First-principles data

Q: What does PET-OMat-S (machine-learned potential) give for In3CuLu4 (P4/mmm, No. 123)?
A: The shear modulus (Hill average) is 33.09 GPa, the Young's modulus (Hill average) is 84.35 GPa, the elastic constant C11 is 98.83 GPa, the elastic constant C12 is 39.42 GPa, the elastic constant C13 is 50.50 GPa and the elastic constant C33 is 83.41 GPa.

Q: What does PET-OMAD-S (machine-learned potential) give for ordered Nb0.8Ta0.2C (I4/m, No. 87)?
A: The shear modulus (Hill average) is 138.6 GPa, the Young's modulus (Hill average) is 356.2 GPa, the elastic constant C11 is 521.9 GPa, the elastic constant C12 is 173.6 GPa, the elastic constant C13 is 131.9 GPa and the elastic constant C33 is 568.8 GPa.

Q: What does MACE-MPA-0 (machine-learned potential) give for MoV5 (P-3m1, No. 164)?
A: The shear modulus (Hill average) is 36.34 GPa, the Young's modulus (Hill average) is 102.8 GPa, the elastic constant C11 is 248.8 GPa, the elastic constant C12 is 172.9 GPa, the elastic constant C13 is 183.1 GPa and the elastic constant C33 is 220.8 GPa.

Task: estimate the PET-OMAD-S (machine-learned potential) result for Ti2WNb3C6 (P-3m1, No. 164).
Answer: shear modulus (Hill average) 144.3 GPa, Young's modulus (Hill average) 367.5 GPa, elastic constant C11 453.3 GPa, elastic constant C12 157.6 GPa, elastic constant C13 197.1 GPa and elastic constant C33 420.0 GPa

Q: What does PBEsol give for NbSbO5 (P4/nmm, No. 129)?
A: The shear modulus (Hill average) is 39.65 GPa, the Young's modulus (Hill average) is 105.6 GPa, the elastic constant C11 is 171.7 GPa, the elastic constant C12 is 105.9 GPa and the elastic constant C13 is 64.27 GPa.

Task: estimate the PET-OMat-S (machine-learned potential) result for ordered LaIr2Ge0.5Si1.5 (P-4m2, No. 115).
Answer: shear modulus (Hill average) 61.99 GPa, Young's modulus (Hill average) 164.5 GPa, elastic constant C11 226.2 GPa, elastic constant C12 121.2 GPa, elastic constant C13 122.0 GPa and elastic constant C33 242.8 GPa

Task: estimate the PET-MAD-S 1.6 (machine-learned potential) result for In9Cu3SrBa2 (Fmm2, No. 42).
Answer: shear modulus (Hill average) 28.77 GPa, Young's modulus (Hill average) 72.58 GPa, Poisson's ratio (Hill average) 0.261, longitudinal speed of sound in a polycrystal 3.614 km/s, transverse speed of sound in a polycrystal 2.055 km/s and elastic Debye temperature 230.2 K

Q: What does MACE-MPA-0 (machine-learned potential) give for indium monotelluride-II?
A: The shear modulus (Hill average) is 14.99 GPa, the Young's modulus (Hill average) is 39.47 GPa, the elastic constant C11 is 66.49 GPa, the elastic constant C12 is 20.54 GPa, the elastic constant C44 is 11.19 GPa and the Poisson's ratio (Hill average) is 0.317.

Task: estimate the PBEsol result for Ti2CrIr2NiAl2 (P-4m2).
Answer: shear modulus (Hill average) 90.07 GPa, Young's modulus (Hill average) 236.3 GPa, elastic constant C11 355.8 GPa, elastic constant C12 96.39 GPa, elastic constant C13 175.4 GPa and elastic constant C33 279.0 GPa

Q: What does MACE-MPA-0 (machine-learned potential) give for Sn4NiAuPd4 (Pm, No. 6)?
A: The shear modulus (Hill average) is 25.33 GPa, the Young's modulus (Hill average) is 70.03 GPa, the Poisson's ratio (Hill average) is 0.382, the longitudinal speed of sound in a polycrystal is 3.652 km/s, the transverse speed of sound in a polycrystal is 1.595 km/s and the elastic Debye temperature is 200.0 K.

Task: estimate the SevenNet-0 (machine-learned potential) result for HgBe3Te4 (P-43m, No. 215).
Answer: shear modulus (Hill average) 17.99 GPa, Young's modulus (Hill average) 48.34 GPa, elastic constant C11 67.97 GPa, elastic constant C12 43.14 GPa, elastic constant C44 23.07 GPa and Poisson's ratio (Hill average) 0.343

Q: What does MACE-MPA-0 (machine-learned potential) give for Ce2CuO4 (I4/mmm)?
A: The shear modulus (Hill average) is 55.51 GPa, the Young's modulus (Hill average) is 147.2 GPa, the elastic constant C11 is 245.4 GPa, the elastic constant C12 is 147.4 GPa, the elastic constant C13 is 72.79 GPa and the elastic constant C33 is 210.6 GPa.

Q: What does PET-MAD-S 1.6 (machine-learned potential) give for Ag5SbS4 (C2/m, No. 12)?
A: The shear modulus (Hill average) is 13.84 GPa, the Young's modulus (Hill average) is 38.81 GPa, the Poisson's ratio (Hill average) is 0.402, the longitudinal speed of sound in a polycrystal is 3.608 km/s, the transverse speed of sound in a polycrystal is 1.462 km/s and the elastic Debye temperature is 180.8 K.

Q: What does PET-OMat-S (machine-learned potential) give for TiMnRh2 (P4/mmm) (remark: not the ground state)?
A: The shear modulus (Hill average) is 67.57 GPa, the Young's modulus (Hill average) is 175.9 GPa, the elastic constant C11 is 216.9 GPa, the elastic constant C12 is 71.56 GPa, the elastic constant C13 is 141.1 GPa and the elastic constant C33 is 225.3 GPa.

Task: estimate the PET-OMat-S (machine-learned potential) result for Al5NAs2P2 (R3m, No. 160).
Answer: shear modulus (Hill average) 31.12 GPa, Young's modulus (Hill average) 82.87 GPa, elastic constant C11 115.1 GPa, elastic constant C12 75.24 GPa, elastic constant C13 44.59 GPa and elastic constant C33 181.6 GPa

Task: estimate the MACE-MPA-0 (machine-learned potential) result for V6TeSe (P3).
Answer: shear modulus (Hill average) 51.93 GPa, Young's modulus (Hill average) 138.1 GPa, highest zone-centre vibration of the computed cell 168.8 cm⁻¹, energy relative to the Pm-3 order -17.58 meV/atom, Poisson's ratio (Hill average) 0.330 and longitudinal speed of sound in a polycrystal 5.162 km/s

Task: estimate the r2SCAN result for BaCa3O4 (Pm-3m).
Answer: shear modulus (Hill average) 60.10 GPa, Young's modulus (Hill average) 150.0 GPa, elastic constant C11 185.7 GPa, elastic constant C12 56.06 GPa and elastic constant C44 57.15 GPa

Q: What does MACE-MPA-0 (machine-learned potential) give for ZnPd2Ca2 (Immm, No. 71)?
A: The shear modulus (Hill average) is 26.32 GPa, the Young's modulus (Hill average) is 68.39 GPa, the Poisson's ratio (Hill average) is 0.299, the longitudinal speed of sound in a polycrystal is 4.108 km/s, the transverse speed of sound in a polycrystal is 2.198 km/s and the elastic Debye temperature is 261.4 K.

Task: estimate the PBEsol result for Zn3STe2 (Imm2, No. 44).
Answer: shear modulus (Hill average) 26.99 GPa, Young's modulus (Hill average) 70.03 GPa, Poisson's ratio (Hill average) 0.297, longitudinal speed of sound in a polycrystal 4.161 km/s and transverse speed of sound in a polycrystal 2.235 km/s

Q: What does EAM (force field) give for Ni4AgPt3 (P2/m, No. 10)?
A: The shear modulus (Hill average) is 56.74 GPa, the Young's modulus (Hill average) is 155.0 GPa, the Poisson's ratio (Hill average) is 0.366, the longitudinal speed of sound in a polycrystal is 4.229 km/s, the transverse speed of sound in a polycrystal is 1.944 km/s and the elastic Debye temperature is 278.6 K.

Q: What does PET-OMat-S (machine-learned potential) give for GaCu6Pt (P-6m2, No. 187)?
A: The shear modulus (Hill average) is 40.98 GPa, the Young's modulus (Hill average) is 112.3 GPa, the elastic constant C11 is 201.9 GPa, the elastic constant C12 is 128.4 GPa, the elastic constant C13 is 101.1 GPa and the elastic constant C33 is 233.9 GPa.

Q: What does EAM (force field) give for CuAgNiCo (Pmm2, No. 25)?
A: The shear modulus (Hill average) is 33.79 GPa, the Young's modulus (Hill average) is 93.13 GPa, the Poisson's ratio (Hill average) is 0.378, the longitudinal speed of sound in a polycrystal is 4.335 km/s, the transverse speed of sound in a polycrystal is 1.919 km/s and the elastic Debye temperature is 273.7 K.

Task: estimate the EAM (force field) result for Cu3W2Ti2 (P3m1, No. 156).
Answer: shear modulus (Hill average) 61.88 GPa, Young's modulus (Hill average) 164.7 GPa, elastic constant C11 298.1 GPa, elastic constant C12 134.7 GPa, elastic constant C13 82.47 GPa and elastic constant C33 274.2 GPa

Task: estimate the PET-OMat-S (machine-learned potential) result for Ti4Co3 (R-3).
Answer: shear modulus (Hill average) 46.59 GPa, Young's modulus (Hill average) 126.2 GPa, elastic constant C11 211.6 GPa, elastic constant C12 115.4 GPa, elastic constant C13 109.8 GPa and elastic constant C33 206.9 GPa